First-principles data

We ran r2SCAN+D3(BJ) on a freestanding sheet of monoclinic InSe₂ in C2/m (1L) and found that its VBM depth below vacuum is 5.9 eV. We ran PBEsol on the rhombohedral HgZn₄STe₄ (11-20) surface in R3m (d_slab = 6.4 Å) and found that its VBM depth below vacuum is 5.3 eV. When the monoclinic MgFeF₄ (001) surface in C2/c (d_slab = 5.3 Å) is calculated with r2SCAN+rVV10, the VBM depth below vacuum is 4.4 eV. We ran r2SCAN on the tetragonal Ga₃Al₂As₅ (100) surface in I-4m2 (d_slab = 4.0 Å) and found that its VBM depth below vacuum is 5.7 eV. When a sheet of PdSeO3 in C2/m (2 layers) is calculated with HSE06, the VBM depth below vacuum is 6.2 eV. We ran PBEsol on the orthorhombic YbBr₂ (001) surface in Pnnm (d_slab = 10.6 Å) (remark: 4f levels left out) and found that its VBM depth below vacuum is 6.4 eV. We ran LDA on the tetragonal Ag₂TeI₄ (100) surface in I4/m (d_slab = 12.0 Å) and found that its VBM depth below vacuum is 6.2 eV. We ran r2SCAN on the monoclinic Ga₂Al₃As₅ (010) surface in Cm (d_slab = 4.0 Å) and found that its VBM depth below vacuum is 5.8 eV. We ran HSE06 on the (100) surface of KNa4I5 in I4/mmm (9.3 Å film) and found that its VBM depth below vacuum is 6.2 eV. We ran r2SCAN on the rhombohedral K₂Na₂HgAs₂ (11-20) surface in R-3m (d_slab = 5.3 Å) and found that its VBM depth below vacuum is 3.0 eV. We ran PBEsol on a (11-20) film of ScTlGeCl6 (about 10 Å thick (on the ordered crystal's own axes), with I for the outermost Cl) and found that its VBM depth below vacuum is 6.5 eV. We ran HSE06 on the rhombohedral KTlCl₂ (11-20) surface in R3m (d_slab = 6.5 Å) and found that its VBM depth below vacuum is 6.3 eV.